Simulation summary

formula	space group	theory	result
intermetallic Sc4RhZn3	Pmmm, orthorhombic	DFT (r2SCAN)	unscreened plasma energy of free electrons 4.41 eV; least unscreened plasma energy over polarisations 3.74 eV; lowest plasmon 13.26 eV; plasmonic quality −ε1/ε2 at 633 nm 0.07; sunlight absorbed by an opaque piece 46 %; daylight through a 10 nm film 34 %
intermetallic Ba2SrBi2	Ibam, orthorhombic	r2SCAN+rVV10	shear modulus 11.3 GPa; Young's modulus 29.5 GPa; Poisson ratio 0.31; density 5.64 g/cm³; hydrostatic bulk modulus 24.9 GPa; universal anisotropy index 0.44
Ag3Sn2Ge3P6	I-43m	DFT (r2SCAN)	electrons per atom (filled shells, Ge 4s) 1.3; band centre from the valence band top (filled shells, Ge 4s) -10.68 eV; electrons per atom (filled shells, Ge 4p) 2.4; electrons per atom (filled shells, P 3p) 3.7; band centre from the valence band top (filled shells, P 3p) -4.16 eV
Tl2CdFeCl6	P4mm	r2SCAN+U+rVV10	sizes of spin moments (with spin-orbit coupling, Fe) 3.58 μB